## cubic Cl1 Li3 Mo3 Na4 O12 (P-43n, no. 218)
hybrid DFT (HSE06) results
calculated E<sub>gap</sub>: 6.2 eV

## NiAs-type ScTe
DFT (r2SCAN) results
minimum plasma energy over polarizations: 2.65 eV
solar absorptivity of a planar surface: 58 %
quasi-static Q<sub>LSPR</sub> (−ε<sub>1</sub>/ε<sub>2</sub>) at 633 nm: 0.00
reflectance R at λ = 633 nm: 25 %
daylight transmission through a film of thickness 10 nm: 65 %